According to r2SCAN, a neutral vacancy on the carbon sublattice (V_C) in Nb4SiC3 MAX phase has a vacancy-induced Δμ_tot of 0.00 μB. According to r2SCAN, the (211) facet of Mg15NiS16 (Im-3m, no. 229) has an E_surf of 1.16 J m-2. According to r2SCAN, ZrVIr (Amm2, no. 38) has a shear modulus of 89 GPa and a Young's modulus E of 235 GPa. At the r2SCAN+rVV10 level, zinc-blende ZnS shows a heat of formation of -0.97 eV atom⁻¹. Measurements on it find a formation enthalpy of -206 kJ/mol (sphalerite, 298 K). According to r2SCAN, the (10-10) surface of Hf2TlN (P63/mmc) has a WF of 3.64 eV. According to the study of a defect (r2SCAN, against HSE06's band edges), a cesium-for-strontium substitution (Cs_Sr) in n = 3 Ruddlesden–Popper Sr4Ti3O10 has an E_f(defect) at EF = (EV + EC)/2 for the most favorable chemical potentials of 1.69 eV. At the r2SCAN+rVV10 level, the (401) facet of VSCl (C2/m, no. 12) shows an E_surf of 0.25 J m-2. According to r2SCAN, the (112) facet of LaGeSi (I41md, no. 109) has a ΔE_ads of undissociated H2 at the r²SCAN level of -0.13 eV. At the DD-r2SCANH level, NH3BH3 (borazane) (Cmc21, no. 36) shows a calculated bandgap energy of 9.69 eV. According to r2SCAN, ScIrCu (Imma, no. 74) has a crystal density of 10.79 g/cc, a decomposition energy ΔEd (compound minus competing phases) of 117 meV per atom, a cohesive energy of 5.65 eV atom⁻¹ and a density of states at the Fermi level of 0.60 per eV per atom. At the r2SCAN+rVV10 level, the (001) facet of Y6Tl3O2 (I4/mmm, no. 139) shows a WF of 3.23 eV. According to r2SCAN+rVV10, Th2Sb3Se (P4mm, no. 99) has a calculated bandgap energy of 0.00 eV. At the r2SCAN level, Sr7Mo4O19 (C2/m) shows a crystal density of 5.48 g/cc, a decomposition energy ΔEd (compound minus competing phases) of 13 meV per atom and a cohesive energy of 5.78 eV atom⁻¹. At the HSE06 with spin-orbit coupling where it matters, averaged at 300 K, over all directions level, HoInTe2 (R-3m) (remark: without spin-orbit coupling) shows a ⟨mh*⟩ (HSE06) of 0.15 mₑ. At the HSE06 level, ZnIn2SnP4 (I-42m, no. 121) shows a calculated bandgap energy of 1.49 eV. According to r2SCAN+U, CaLaMnFeO6 (Pc, no. 7) has a shear modulus of 95 GPa and a Young's modulus E of 244 GPa. At the r2SCAN level, Zn7Ta8MoO28 (P1, no. 1) shows a crystal density of 7.36 g/cc, a decomposition energy ΔEd (compound minus competing phases) of 63 meV per atom and a cohesive energy of 6.14 eV atom⁻¹. At the r2SCAN level, the (-311) facet of AuGe15Te8Se8 (P1, no. 1) shows an E_surf of 0.20 J m-2. According to r2SCAN+U+rVV10, the (105) facet of Cu2MgO4 (I41/amd, no. 141) (remark: may be polar) has an E_surf of 1.21 J m-2. According to r2SCAN, Er2RhAl4Ge2 (I4/mmm) has a bulk modulus of 101 GPa. At the r2SCAN+rVV10 level, LaGaTe2 (Cmcm) shows a volume per atom of 32.8 A^3/atom. At the r2SCAN level, Zr5FeSb3 (P63/mcm, no. 193) (no spin) shows a heat of formation of -0.63 eV atom⁻¹. According to HSEsol, BiBe26Se27 (F-43m, no. 216) has a calculated bandgap energy of 0.00 eV. At the the study of doping limits (r2SCAN, against HSE06's band edges) level, Zn3Ga2Ge3N8 (P-4, no. 81) shows an EF − EV at the p-type doping limit of 1.74 eV, an n-type pinning energy below the CBM of 0.38 eV and a higher of the two doping limits, each measured into the gap from its band edge of 1.74 eV.